Computed values

* TaMo7 (Immm): PET-MAD-S 1.6 (machine-learned potential) (remark: without LO-TO splitting) top optical phonon 225 cm-1
* Zr5Zn4Al (P4/mmm): PBEsol (remark: without LO-TO splitting) top optical phonon 300 cm-1
* Li4MgP2 (R-3m): MACE-MPA-0 (machine-learned potential) (remark: without LO-TO splitting) top optical phonon 460 cm-1
* UCoSb2 (P4/nmm): PET-OMat-S (machine-learned potential) (remark: not the ground state; without LO-TO splitting) top optical phonon 196 cm-1
* PbMgSn2S4 (Cmmm): PBEsol (remark: without LO-TO splitting) top optical phonon 241 cm-1
* PtS (P42/mmc): LDA (remark: without LO-TO splitting) top optical phonon 493 cm-1
* B2 RuGa, ε_biax = +0.75% in the (001) plane: PBEsol (remark: without LO-TO splitting) top optical phonon 220 cm-1
* Mn2Fe3Co5 (P4/mmm): PBEsol (remark: without LO-TO splitting) top optical phonon 291 cm-1
* BaCa2Pb (Cmcm): MACE-MPA-0 (machine-learned potential) (remark: doubtful: it relaxed to a cell whose proportions differ from the given one's by over 8%; without LO-TO splitting) top optical phonon 151 cm-1
* Ti5Cu3Co2 (P3m1): PET-OMat-S (machine-learned potential) (remark: without LO-TO splitting) top optical phonon 243 cm-1
* Cs2LaRuO6 (Fm-3m): MACE-MPA-0 (machine-learned potential) (remark: without LO-TO splitting) top optical phonon 666 cm-1
* Ba4Sn2As5 (P2/m): PET-OMat-S (machine-learned potential) (remark: without LO-TO splitting) top optical phonon 181 cm-1
* RuBi2 (Pnnm): HSE06 (remark: without LO-TO splitting) top optical phonon 221 cm-1
* MgY2SiN4 (I-42m): SevenNet-0 (machine-learned potential) (remark: without LO-TO splitting) top optical phonon 696 cm-1
* C4H10N2O4 (P212121), 2 GPa: HSE06+D3(BJ) (remark: without LO-TO splitting) top optical phonon 3627 cm-1
* disodium hexafluorotitanate (P-31m): PET-MAD-S 1.6 (machine-learned potential) (remark: without LO-TO splitting) top optical phonon 586 cm-1